Mo at the (20-21)[1-210] symmetric tilt grain boundary in hcp Ru, 1.39 solute atoms per nm²
functional: GGA-PBEsol
remark: the same calculation in r2SCAN missed its lab check
most negative segregation energy among the sites, from the most stable site in bulk Ru (negative = attractive): -0.22 eV